Calculated properties

the gas-phase dissociative electron attachment e⁻ + ZrCpH3 → ZrH3 + Cp⁻ was studied in CCSD(T)//ωB97X-D3(BJ) (remark: not checked against measurements), where its thermochemical threshold energy at 0 K equals 3.01 eV.

Within r2SCAN+rVV10, TiO$_2$ in the rutile structure with Hf occupying 5 of the Ti sites in 8 formula units (one quasi-random cell, stress-free, space group Imm2, the ideal rutile cell's axes a ≤ b) (remark: not checked against measurements; the cell is polar, so this may be a frozen ferroelectric's response; undoped rutile TiO2 comes out much too soft; includes local shifts around the defects) is found to have an ionic polarization from formal charges of 9.5 μC/cm².

Within PBE0-D3(BJ)//ωB97X-D3(BJ), the gas-phase dissociative electron attachment e⁻ + c-C5F8 → C5F7 (SMILES F[C]1C(F)=C(F)C(F)(F)C1(F)F) + F⁻ (parent molecule: octafluorocyclopentene) (remark: not checked against measurements) is found to have a thermochemical threshold energy at 0 K of 1.10 eV.

Within DFT-HSE06, tetragonal P42/nmc ZrO$_2$ with Sc and V substituting 6.25% and 6.25% of the cations, respectively (stress-free, one quasi-random Zr28Sc2V2O64 cell) (remark: not checked against measurements; the tetragonal cell is distorted, and is tetragonal only on average) is found to have a calculated band gap (counting any defect levels) of 4.29 eV.

Within harmonic transition-state theory on RPBE//rev-vdW-DF2, *SiCl$_2$I → *SiCl$_2$ + *I on NiSi$_2$(111) (Si-terminated) is found to have a log10 of the forward rate constant in s⁻¹ (200 °C) of 3.7, a log10 of the forward rate constant in s⁻¹ (300 °C) of 5.3, a log10 of the forward rate constant in s⁻¹ (400 °C) of 6.4 and a log10 of the backward rate constant in s⁻¹ (300 °C, per site at unit coverages) of 4.2.

An O atom (bonded to 2 In and 1 Ga; 3.68 Å from the defect) at interstitial H (charge +1; as a hydroxyl; nearest metals In at 2.5 Å, In at 2.7 Å, In at 2.7 Å, In at 2.9 Å and Ga at 2.9 Å) in a-InGaZnO (In:Ga:Zn = 3:2:1) was studied in DFT-r2SCAN (remark: such values missed their lab check; a learned potential made the glass), where its quadrupole coupling C_Q of ¹⁷O equals 5.75 MHz and its field-gradient asymmetry η equals 0.07.

The reaction AsH2C(CH3)3(g) → AsHC(CH3)3* + H* (dissociative adsorption) at neighbouring atoms of two dimers in one row (bare Si and bare Si) on hydrogen-passivated (2×1) reconstruction of the silicon (001) surface, outside the reaction site (2.36 nm² cell) was studied in ωB97M-V//r2SCAN+rVV10 (remark: not checked against measurements), where its adsorption energy before reaction (negative if bound) equals -1.53 eV and its reaction energy (from the separated reactants to the product) equals -3.21 eV.

a C dangling bond (backed by three Si) with added SH near the interface of SiO2 on the polar faces of 4H-SiC (0.9 Å into the 4H-SiC from interface 2, the C face, (000-1), of 4H-SiC against SiO2) was studied in DFT-r2SCAN (remark: one site in one model; the site was built around H, so may be tight; a lower structure may be missing; not checked against measurements), where its passivation reaction energy (negative if exothermic) exchanging atoms with orthorhombic S8 and H2 molecules (Fermi level at mid-gap of 4H-SiC) equals -0.28 eV and its passivation reaction energy (negative if exothermic) from H2S, releasing 1/2 H2 (Fermi level at mid-gap of 4H-SiC) equals 0.00 eV.

The reaction Ru(EtCp)2 → C14H17Ru* + H* (by C-H scission; Ru(EtCp)2 = bis(ethylcyclopentadienyl)ruthenium) at a full inhibitor layer of pivalic acid (bound by tBuCOOH → C5H9O2* + ½ H2; 3.8 per nm²) on bare Ru(0001) (1.57 nm² cell) was studied in r2SCAN+rVV10 (remark: an unconfirmed saddle; the inhibitors move aside, over an unknown barrier), where its reacting C-H distance at the transition state equals 1.64 Å, its reacting H-Ru distance at the transition state equals 1.71 Å and its reacting C-Ru distance at the transition state equals 2.34 Å.

Within optB88-vdW//r2SCAN+rVV10, the reaction N-H* + HfCpCl3 → N-Hf(C5H5)Cl2* + HCl (HfCpCl3 = trichloro(cyclopentadienyl)hafnium) on AlN(0001) with every outermost Al atom capped, 75% by NH$_2$ and 25% by NH$_3$ (1.00 nm² cell) (remark: not checked against measurements; the polar slab has an unscreened field) is found to have a reaction energy (from the separated reactants to the separated products) of 0.11 eV.

Within r2SCAN+rVV10, one Ta atom on a free-standing 1H-MoSe$_2$ monolayer with a top-bottom Se vacancy pair at the closest possible separation (where it lands, in a periodic sheet of 79 atoms) is found to have a highest filled level relative to the vacuum (on the atom's side) of -4.80 eV and a lowest empty level relative to the vacuum (on the atom's side) of -4.18 eV.

Within r2SCAN+rVV10, the reaction [C2H3O2]* + Mo(cht)(CO)3 → [C2H3O2]Mo(cht)(CO)2* + CO (Mo(cht)(CO)3 = tricarbonyl(cycloheptatriene)molybdenum) at a full inhibitor layer of acetic acid (bound by AcOH + OH* → C2H3O2* + H2O; 3.4 per nm²), less one molecule per cell, on a-SiO$_2$ (4.1 OH/nm²) (1.45 nm² cell) (remark: not checked against measurements; one patch of a glass that a learned potential made; the slab has a lower form) is found to have a reaction energy (from the separated reactants to the adsorbed products) of 0.57 eV and a reaction energy (from the separated reactants to the separated products) of 0.80 eV.

Trichloro(cyclopentadienyl)hafnium adsorbed on a full inhibitor layer of acetic acid (bound by AcOH → C2H3O2* + ½ H2; 7.4 per nm²), less one molecule per cell, on clean W(110) surface (1.48 nm² cell) was studied in r2SCAN+rVV10 (remark: a better pose may have been missed), where its shortest distance from the molecule's Cl to an inhibitor's H equals 2.90 Å, its height of the precursor's Hf above the undisturbed layer's top heavy atom equals 4.0 Å and its net Bader charge of the adsorbed molecule equals -0.05 e.

Within r2SCAN+rVV10, the etch step (*N)2(*NH)SiF + H2O(g) → (*N)2SiF(OH)···*NH2 (H2O adding across the Si-N back bond (to *NH); biaxially strained by +2%) on β-phase Si$_3$N$_4$ (0001) surface functionalized with NH$_2$ at 6.0 groups/nm² and NH at 6.0 groups/nm² (1.56 nm² cell) (remark: charges from the smooth valence density) is found to have a total Bader charge of the atoms that came from the gas (at the transition state) of -0.17 e and a total Bader charge of the atoms that came from the gas (with the products adsorbed) of -0.31 e.

C substituting for N ($\mathrm{C_{N}}$) in orthorhombic Si$_2$N$_2$O (disilicon dinitride oxide) (space group Cmc2$_1$) (in its lowest form at each charge) was studied in HSEsol (remark: not checked against measurements), where its relaxation volume (charge 0) equals 4.8 Å³.

Within RPBE//r2SCAN+rVV10, (cyclopentadienyl)trimethoxohafnium adsorbed on TiN(111) with a full monolayer of O at the next-layer N lattice sites and 1/3 ML H bonded to O (0.93 nm² cell) (remark: not checked against measurements; crowded by its periodic images) is found to have a molecular adsorption energy (negative if bound) of 0.63 eV.

oxygen vacancy near the a-HfO$_2$/a-InGa$_3$Zn$_2$O$_8$ interface (5.5 Å into the amorphous HfO2 from interface 2, total charge 0, reaction: the O vacancy + H2 → 2 H on its cations) was studied in RPBE (remark: one path at one site in one model; the start was held apart, and is no minimum; the H2 is bound to the site; may include a change elsewhere in the stack; not checked against measurements), where its reaction energy (final less initial state) equals -1.68 eV.

Within transition-state theory on HSE06-D3(BJ)//r2SCAN+rVV10, MoCl5 adsorbed on a full inhibitor layer of butylphosphonic acid (bound by BuPO3H2 + OH* → PC4H10O3* + H2O; 1.4 per nm²) on amorphous WO3 with 4.1 OH per nm² (a model of tungsten's native oxide) (1.46 nm² cell, gas at 10 Pa) (remark: not checked against measurements; one patch of a glass that a learned potential made; with estimated vibrations) is found to have a log10 of the equilibrium fractional coverage by the intact molecule, ignoring reactions (400 °C) of -4.6.

the reaction OH* → H* + O* on Si-terminated tetragonal MoSi2(112) was studied in RPBE//rev-vdW-DF2 (remark: the surface itself rearranges), where its activation barrier from the adsorbed reactant equals 1.73 eV.

Within rev-vdW-DF2 on r2SCAN+rVV10 geometries, the reaction Sr-O + H2O → Sr-OH + H-O of one molecule with one Sr-O bond in SrTiO$_3$ glass (at one 2.59 Å bond picked as typical, with the attacked Sr bonded to 7 O, and the leaving O to 1 Ti and 3 Sr at angles of 89°, 97° and 110° to the bond) (remark: barely checked against measurements; a learned potential made the glass; other bonds change too; probably about 0.2 eV too low, to judge by coupled cluster on molecules; the search is unsure in glasses with a metal; the attacked bond doesn't fully break) is found to have a transition-state energy (relative to the free gas and the empty glass) of 0.33 eV and an activation barrier (from the molecule's lowest state beside the bond) of 0.23 eV.

HCl_ads → Cl_ads + H_ads on the (111) surface of iridium was studied in r2SCAN+rVV10//rev-vdW-DF2 (remark: the same calculation in rev-vdW-DF2 missed its lab check), where its activation barrier from the adsorbed reactant equals 0.02 eV and its energy of the transition state relative to the gas-phase reactant equals -0.37 eV.

the gas-phase reaction TeCl(OH) → TeCl + OH was studied in r2SCAN-D4//PBE0-D3(BJ) (remark: not checked against measurements; spin-orbit coupling is treated only roughly), where its bond dissociation enthalpy at 298 K equals 260.5 kJ/mol.

Within DFT-HSE06, Cr on In's site in bixbyite In2O3 (space group Ia-3) (on the In site with 6 O neighbours at a mean 2.18 Å, net spin 2 μB at charge +1 and 3 μB at charge 0, in a metastable form at charge +1) (remark: such energies were too low in their lab check) is found to have a vertical emission energy if radiative (electron capture at charge +1) of 0.67 eV and a vertical photoionization energy (electron release from charge 0) of 2.46 eV.

an O dangling bond (backed by one Al) near the interface of amorphous Al$_2$O$_3$ on monolayer WSe$_2$ (1.0 Å into the amorphous Al2O3 from interface 2) was studied in TASK (remark: one site in one model; one charge is only metastable; a nearby site is lower; a lower state of another sort isn't counted; the defect moves or rebonds away from this site; not converged with the cell's size; the same calculation in HSE06 missed its lab check), where its transition level above valence band of monolayer WSe2 (+1/-1) equals -0.27 eV.